Within r²SCAN+U, Na<sub>3</sub>Mn<sub>2</sub>PuO<sub>6</sub> in C2/m, no. 12 is found to have a formation enthalpy of -2.28 eV atom⁻¹.
Within r²SCAN, Ca<sub>2</sub>AgAu<sub>3</sub>Zn<sub>4</sub> in P-4m2, no. 115 is found to have a formation enthalpy of -0.47 eV atom⁻¹.
TaAu<sub>4</sub> in I4/mmm, no. 139 was studied in r²SCAN, where its formation enthalpy equals -0.06 eV atom⁻¹.
Within r²SCAN+rVV10, HgV<sub>2</sub>O<sub>2</sub>F<sub>8</sub> in P-1, no. 2 is found to have a formation enthalpy of -2.63 eV atom⁻¹.
NbV<sub>4</sub>Mn<sub>5</sub> in P4/mmm, no. 123 was studied in r²SCAN, where its formation enthalpy equals -0.18 eV atom⁻¹.
CeRuH<sub>4</sub> in Cmcm, no. 63 was studied in r²SCAN, where its formation enthalpy equals -0.51 eV atom⁻¹.
Na<sub>3</sub>Cd<sub>4</sub>F<sub>12</sub> in Im-3, no. 204 was studied in r²SCAN, where its formation enthalpy equals -2.46 eV atom⁻¹.
Within r²SCAN, TbNiGe in Pnma, no. 62 is found to have a formation enthalpy of -0.84 eV atom⁻¹.
Within r²SCAN, AgAlSbS<sub>4</sub> in Imma, no. 74 is found to have a formation enthalpy of -0.56 eV atom⁻¹.
Sc<sub>4</sub>In<sub>2</sub>O in I4/mmm, no. 139 was studied in r²SCAN, where its formation enthalpy equals -1.26 eV atom⁻¹.
Within r²SCAN, Sr2MgAu3Ga4 in P-4m2 is found to have a formation enthalpy of -0.58 eV atom⁻¹.
La<sub>2</sub>Pt<sub>3</sub>GaAl<sub>4</sub> in P-4m2, no. 115 was studied in r²SCAN, where its formation enthalpy equals -1.07 eV atom⁻¹.
AlMnNa2S4 in No. 82 was studied in r²SCAN, where its formation enthalpy equals -1.22 eV atom⁻¹.
Within r²SCAN+rVV10, NaCuScTe<sub>3</sub> in P2<sub>1</sub>/m, no. 11 is found to have a formation enthalpy of -0.92 eV atom⁻¹.
Mn<sub>2</sub>TiAl in P4/mmm, no. 123 was studied in r²SCAN, where its formation enthalpy equals -0.28 eV atom⁻¹.
Within r²SCAN, SrPd<sub>2</sub>PtAs in P4/nmm, no. 129 is found to have a formation enthalpy of -0.78 eV atom⁻¹.